First-principles data

Formula & Symmetry & System & Method & Remark & Result \\
\hline
Ta$_{6}$NbWC$_{4}$N$_{4}$ & Fmm2 & - & HSE & - & density of electronic states g(E) within roughly 0.4 eV on either side of the Fermi level 0.348 states/eV per atom \\
Nb$_{4}$GaC$_{2}$ & R$\bar{3}$m & - & r²SCAN & - & density of electronic states g(E) within roughly 0.4 eV on either side of the Fermi level 0.425 states/eV per atom \\
NbWMoCo$_{5}$ & Amm2 & neutral Mo monovacancy (V$_{Mo}$), 32-site supercell & r²SCAN & doubtful & density of electronic states g(E) within roughly 0.4 eV on either side of the Fermi level 0.876 states/eV per atom; degree of spin polarisation around E$_{F}$ -14.73 %; total spin moment per cell 16.3 Bohr magnetons; highest spin magnetic moment among all atomic sites 1.412 Bohr magnetons \\
In$_{4}$N$_{3}$P & P3m1 & neutral In monovacancy (V$_{In}$) (site 4 of 4), 32-site supercell & r²SCAN & - & density of electronic states g(E) within roughly 0.4 eV on either side of the Fermi level 0.253 states/eV per atom \\
Y$_{4}$Ag & I4/m & neutral interstitial Ag (Ag$_{i}$), 25-site supercell & GGA-PBEsol & - & density of electronic states g(E) within roughly 0.4 eV on either side of the Fermi level 1.276 states/eV per atom \\
IrSn & P$\bar{3}$m1 & - & r²SCAN & - & density of electronic states g(E) within roughly 0.4 eV on either side of the Fermi level 0.387 states/eV per atom \\
Pd9NiSn2 & P4/mmm & Cd substituting for Pd (site 2 of 4), 11.1% Cd & HSE & doubtful: the run may have ended in a false, metastable or unconverged electronic or spin state & density of electronic states g(E) within roughly 0.4 eV on either side of the Fermi level 0.255 states/eV per atom; degree of spin polarisation around E$_{F}$ -12.23 %; total spin moment per cell 1.815 Bohr magnetons; highest spin magnetic moment among all atomic sites 1.532 Bohr magnetons \\
NbIrNi$_{4}$ & F$\bar{4}$3m & neutral Nb monovacancy (V$_{Nb}$), 24-site supercell & HSE & - & density of electronic states g(E) within roughly 0.4 eV on either side of the Fermi level 0.557 states/eV per atom; degree of spin polarisation around E$_{F}$ -28.65 %; total spin moment per cell 11.14 Bohr magnetons; highest spin magnetic moment among all atomic sites 0.759 Bohr magnetons \\